Calculated properties

formula; space group; functional; result
LiCd2InTe4; I-42m, No. 121; HSE06+D3; "computed smallest valence-to-conduction band separation at the same k-point 2.14 eV; crystallographic density Dx 5.54 g/cm^3; E_hull (compound itself excluded from the hull) -1 meV/atom"
LiBC; P63/mmc; HSE; computed smallest valence-to-conduction band separation at the same k-point 1.94 eV